NiCu3Al2 [P-3m1, #164]; DFT (PBEsol); N(E) within ~0.2 eV of EF 0.518 states/eV per atom; G_Hill 55.69 GPa; isotropic Young's modulus in the Voigt–Reuss–Hill (VRH) scheme 147.8 GPa; elastic stiffness constant C11 209.3 GPa; elastic stiffness constant C12 113.8 GPa; elastic stiffness constant C13 88.52 GPa
silica [P2_1/c, #14], +1.5% biaxial strain in the (100) plane; r2SCAN meta-GGA; E_strain 0.550 meV atom⁻¹; mean biaxial stress (tension positive) 0.859 GPa
MgBeGe2P4 [I-4, #82], +2% biaxial strain in the (110) plane, other dimensions held; SCAN0; calculated min. direct gap 2.759 eV
Ag2Zn3Al [R-3m, #166]; r2SCAN meta-GGA; density ρ 7.862 g cm⁻³; ⟨dNN⟩ 2.654 Å; lattice parameter along the a axis 4.998 Å; c-axis length 12.86 Å; ⟨d⟩ from the Ag site to its 16 NNs 3.014 Å
Ba2TlNbO6 [I4/m, #87]; DFT-LDA (remark: without LO-TO splitting); highest phonon wavenumber at q = 0 (without LO–TO splitting) 780 cm⁻¹
HgZnSeS [Cc], -1.2% uniaxial strain along [010]; HSE06 hybrid DFT; distance from Hg to its farthest first-shell neighbor 2.656 Å; mean transverse strain ε_trans 0.391 %
TaNb2Au6Al3 [Cmmm, #65]; DFT (PBEsol); B0 174 GPa
Sc2Se2Te [Immm]; r2SCAN meta-GGA; B0 47 GPa
Ga6N2SbAs3 [P1, #1]; DFT (PBEsol); B0 83 GPa
BaRhAg2 [R3m, #160]; DFT (PBEsol); B0 52 GPa
magnesium cyanamide [P6_3/mmc, #194], at 3 GPa; DFT-LDA; average volume per atom 10.2 Å³ per atom
GaSbSSe2 [P3m1, #156]; DFT-LDA; formation energy per atom -0.38 eV per atom